With PET-OMAD-S+D3(BJ) (machine-learned potential), we obtain for Hf3ZrS8 in Cm a formation energy of -1.70 eV atom⁻¹.

With HSE, we obtain for Zn3Cd2S5 in C2, monoclinic a shortest interatomic distance of 2.351 Å.

Calculations on Zn_Pt in GaAgPdPt in P4mm, tetragonal (25% Zn doping) with GGA-PBEsol yield a density of electronic states g(E) within roughly 0.4 eV on either side of the Fermi level of 0.322 states/eV per atom.

Calculations on Ni6PdCo2(001) surface in C2/m, monoclinic (14.2 Å thick film) with SevenNet-l3i5 (machine-learned potential) yield a surface energy per unit area of 2.75 J m⁻².

Calculations on SnS2(110) surface in I-42d, tetragonal (8.1 Å thick film) with r²SCAN yield an ionization potential (IP) of 6.77 eV. Experimentally, SnS2 (P-3m1) has an ionisation energy of 6.54 eV.

With HSE, we obtain for a neutral Ti vacancy (site 1 of 3) in SrTi2O5 in C2 (48-atom cell) a calculated maximum gap around the Fermi energy of 2.847 eV, a calculated electronic gap between occupied and empty levels of 2.847 eV, a net magnetic moment of the simulation cell (spin only) of 2 μB and a largest local magnetic moment (spin contribution) of 0.643 μB.

Calculations on Ga2InB2P5 in R3m, rhombohedral with GGA-PBEsol (remark: without LO-TO splitting) yield a maximum zone-center phonon frequency (no LO-TO splitting) of 719 cm⁻¹.

With r²SCAN, we obtain for Hf3ZrNi4Au2 in Amm2 an average distance from Zr to its 6 nearest neighbors of 2.645 Å.